Computed values

Within r2SCAN, In2Ni2Mg3 (space group R-3m) is found to have a cell parameter a of 4.504 Å and a c of 21.02 Å.
The (11-20) surface of ZrNbCGe (space group P-3m1) (8.1 Å film) was studied in SCAN+rVV10, where its calculated band gap equals 0.00 eV.